Computed values

DFT (r2SCAN) run on tetragonal V₄O in P4/nmm finished: mean atomic volume = 11.8 Å3/atom
r2SCANh run on Sr32Ge7RuN32 in C2 finished: mean atomic volume = 18.1 Å3/atom
r2SCAN+D4 run on TiW7Se8S8 in P3m1 finished: mean atomic volume = 19.6 Å3/atom
r2SCAN+rVV10 run on tetragonal Sn₂Al₃Ru₈Ta₃ in P4/mmm finished: mean atomic volume = 14.8 Å3/atom